## double perovskite Ba2YTaO6 [No. 225], +2% uniaxial strain along [110], other dimensions held
PBE results
nearest-neighbor distance averaged over all atoms: 2.238 angstrom
shortest O nearest-neighbour distance: 2.010 angstrom
d_max from O to its first coordination shell: 2.274 angstrom